Simulation summary

When Tl4CdHgSi2S8 (P-42m) is calculated with evGW0@r2SCAN (remark: doubtful), the imaginary part of the refractive index at 589 nm is 0.000.
When SrCd2Cl6 (strontium cadmium chloride) (C2/m, #12) is calculated with DFT-r2SCAN, the electron effective mass is 0.46 mₑ.